formula & space group & system & functional & remark & substitutional energy [eV] \\
\hline
SbVSe4 & P-6m2 & W substituting for V, 1 in 4 & PBE+D3(BJ) & - & 0.74 \\
MnS & R-3m & Sb substituting for Mn, 1 in 14 & LDA & doubtful: it includes the strain energy of another functional's geometry & 1.46 \\
MnZnO$_{3}$ & R32 & Mn-site Pr ($\mathrm{Pr_{Mn}}$), on 1 of 8 sublattice sites & r2SCAN & doubtful: it includes the strain energy of another functional's geometry & -2.94 \\
GeSb$_{2}$Se$_{4}$ & R3m & Ge-site In ($\mathrm{In_{Ge}}$), on 1 of 4 sublattice sites & r2SCAN & doubtful: it includes the strain energy of another functional's geometry & -0.69 \\
Na$_{2}$Ge$_{2}$Se$_{5}$ & Cmcm & Se-site As ($\mathrm{As_{Se}}$) (site 2 of 5), on 1 of 20 sublattice sites & PET-MAD-S 1.6 (machine-learned potential) & - & 2.24 \\
C15 HfFe2 & Fd-3m & Zn substituting for Fe, 1 in 16 & PBE & - & 0.55 \\
ordered WS$_{1.75}$Se$_{0.25}$ & P3m1 & Se-site As ($\mathrm{As_{Se}}$), on 1 of 4 sublattice sites & LDA & doubtful: it includes the strain energy of another functional's geometry & 1.61 \\
Zr$_{3}$NbN$_{4}$ & Cmmm & N-site F ($\mathrm{F_{N}}$) (next to 1 Nb and 5 Zr), on 1 of 16 sublattice sites & PBEsol & - & 0.44 \\
MgCdZnO3 & Cm & Ni substituting for Zn, 1 in 6 & PBEsol & - & 2.38 \\
rock-salt TiN & Fm-3m & Se substituting for N, 1 in 16 & PBEsol & - & 5.23 \\
GeSi5N8 & I-4 & C substituting for N (next to 1 Ge and 2 Si), 1 in 16 & SevenNet-l3i5 (machine-learned potential) & - & 2.89 \\
ordered Sn$_{0.75}$Ge$_{0.25}$O$_{2}$ & Pmmm & Sn-site Bi ($\mathrm{Bi_{Sn}}$) (site 1 of 3), on 1 of 6 sublattice sites & SCAN & doubtful: it includes the strain energy of another functional's geometry & 3.70 \\
TiMo$_{3}$S$_{8}$ & P$\bar{6}$m2 & Mo-site W ($\mathrm{W_{Mo}}$) (site 1 of 2), on 1 of 12 sublattice sites & rVV10 & - & 0.19 \\
B$_{2}$AlAsSb$_{2}$ & P3m1 & Sb-site Sn ($\mathrm{Sn_{Sb}}$) (4-fold site), on 1 of 8 sublattice sites & PBE+D3 & doubtful: it includes the strain energy of another functional's geometry & 0.48 \\
BiSbBr$_{6}$ & R3 & Bi-site Pb ($\mathrm{Pb_{Bi}}$), on 1 of 4 sublattice sites & LDA & doubtful: it includes the strain energy of another functional's geometry & 0.60 \\
InGa$_{3}$Se$_{3}$S & P3m1 & In-site Hg ($\mathrm{Hg_{In}}$), on 1 of 4 sublattice sites & LDA & doubtful: it includes the strain energy of another functional's geometry & 1.18 \\